formula & space group & case & method & cell volume per atom [Å^3/atom] \\
\hline
Mg7Li & P-6m2 & - & MACE-MPA-0 (machine-learned potential) & 22.4 \\
SrCu$_3$InS$_4$ & Ama2 & - & DFT-PBEsol & 19.6 \\
Co$_2$Rh$_3$NiAl$_6$ & Pm & - & PET-OMat-S (machine-learned potential) & 12.7 \\
RhNi2Cu2Al5 & P4mm & - & DFT-r2SCAN & 12.5 \\
La$_2$Dy$_2$Ge$_2$O & I4/mmm & - & SevenNet-0 (machine-learned potential) & 24.6 \\
Fe$_2$Sb$_3$ & R-3c & -0.75% biaxial strain in the (0001) plane & DFT-PBEsol & 18.6 \\
Mg4NiRhPt2Sb4 & I222 & - & DFT-PBEsol & 19.5 \\
Y6GeTe3Se2 & C2/m & - & DFT-r2SCAN & 27.0 \\
GeSnTe$_2$ & P4/mmm & - & DFT-r2SCAN & 29.5 \\
PbSi$_5$Ge$_6$ & P3m1 & - & DFT-r2SCAN & 22.8 \\
TlSbF6 & R-3m & started as C2/m & DFT (LDA) & 15.0 \\
Ga$_8$P$_7$Sb & I-42m & +0.8% biaxial strain in the (001) plane & GFN1-xTB (tight binding) & 23.4 \\
UCuAs2 & P4/nmm & - & DFT-PBEsol & 17.8 \\
Au$_8$Zn$_2$Sn & C2/m & - & DFT-PBEsol & 17.0 \\
PdAu6In & I4/mmm & - & HISS+SOC & 17.3 \\
InAl3As4 & Fmm2 & - & DFT-HSE06 & 24.1 \\